DFT results

ZnSrOTe (P6$_{3}$mc) | HSEsol | formation enthalpy: -1.77 eV/atom
BiCu15CdZn8Ge7S32 (P-4) | r2SCANh | formation enthalpy: -0.59 eV/atom
V$_{2}$MnSe$_{3}$ (P6$_{3}$/mmc) | r²SCAN | formation enthalpy: -1.01 eV/atom
Ba$_{8}$Mo$_{8}$O$_{33}$ (P1) | r²SCAN | formation enthalpy: -2.68 eV/atom
OsHoSr$_{2}$O$_{6}$ (I4/m) | r²SCAN | formation enthalpy: -2.77 eV/atom
TiGeO$_{4}$ (Cmcm) | HSE06 | formation enthalpy: -2.32 eV/atom
Al$_{6}$Fe$_{5}$ (Immm) | r²SCAN | formation enthalpy: -0.20 eV/atom
Au$_{6}$MnCo$_{5}$O$_{12}$ (C2/m) | HSE06 | formation enthalpy: -0.88 eV/atom
Ni2Zn3 (I4/mmm) | r²SCAN | formation enthalpy: -0.20 eV/atom
RbLaZnTe3 (Cmcm) | r²SCAN | formation enthalpy: -1.35 eV/atom
Al$_{4}$Ga$_{2}$As$_{6}$H (P1) | r2SCAN+rVV10 | formation enthalpy: -0.36 eV/atom
GaTlO$_{3}$ (Pnma) | r²SCAN | formation enthalpy: -1.40 eV/atom